Au4Al3 in I4/mmm, neutral C interstitial, 35-atom cell, from the pure elements; DFT-HSE06 (remark: doubtful: it includes the strain energy of another functional's geometry); formation energy: 2.5 eV